a Ga vacancy near the interface of Al2O3 on As-terminated In0.5Ga0.5As(001), 8.3 Å into the In0.5Ga0.5As from interface 1, the upper As-terminated (001) face of In0.5Ga0.5As against Al2O3, at a site bonded to 4 As, Fermi level at the VBM of In0.5Ga0.5As, against α-Ga / HISS (remark: one site in one model; not converged with the cell's size; a broken-symmetry spin state; a hybrid's energy for a metal is a doubtful reference; not checked against measurements) / formation energy (charge -1) 4.73 eV
CH2OH adsorbed on Ir(100) / rev-vdW-DF2 (remark: this method missed its lab check; some starts fell apart, so it may be short-lived) / formation energy (against CH4(g), H2O(g) and H2(g)) 0.57 eV
H_i near the Al2O3/InAs(001) interface with In termination, 7.1 Å into the InAs from interface 1, the upper cation-terminated (001) face of InAs against Al2O3, bonded to 1 As at charge +1, bonded to 1 In at charge -1, Fermi level at the VBM of InAs, against H2 molecules / r2SCAN meta-GGA (remark: one site in one model; its depth differs with its charge; not checked against measurements) / formation energy (charge -1) 2.01 eV
C at an interstitial site near the interface between (11-20)-oriented 4H-SiC and its SiO2 overlayer, 0.7 Å into the 4H-SiC from interface 2, bonded to 1 C + 3 Si at charge +2, bonded to 1 C + 3 Si at charge -2, Fermi level at the VBM of 4H-SiC, against graphite / HSE06 hybrid DFT (remark: one site in one model; its depth differs with its charge; not checked against measurements) / formation energy (charge +1) 0.45 eV
vacancy on the Ga site near the interface of HfO2 and GaN (0001), 6.1 Å into the GaN from interface 1, the Ga face, (0001), of GaN against HfO2, at a site bonded to 4 N, Fermi level at the VBM of GaN, against α-Ga / r2SCAN meta-GGA (remark: one site in one model; a broken-symmetry spin state; not checked against measurements) / formation energy (charge +1) 7.37 eV
CHC(ads) on RuAl(110) with Al/Ru termination / RPBE//rev-vdW-DF2 (remark: the same calculation in rev-vdW-DF2 missed its lab check) / formation energy (against CH4(g) and H2(g)) 3.00 eV
interstitial H near the interface of amorphous Al2O3 on SnO(001), 0.0 Å into the SnO from interface 1, bonded to 1 O at charge +1, bonded to 1 Sn at charge -1, Fermi level at the VBM of SnO, against H2 molecules / r²SCAN+rVV10 (remark: one site in one model; not checked against measurements) / formation energy (charge -1) 1.00 eV
F dopant at the O site of amorphous Ga-Zn-O with cation ratio Ga:Zn = 1:2, mean over 4 sites with 1 Ga + 2 Zn around the defect's anion, Fermi level at the conduction band minimum, against ½F2 and ½O2 / HSE06 hybrid DFT (remark: a learned potential made the glass; not checked against measurements; some of its traps are shallow in r2SCAN, and may ionise in a larger cell) / formation energy (charge -1) 0.26 eV